According to r2SCAN, TiMoC (P4/nmm) has a formation enthalpy of -0.61 eV/atom.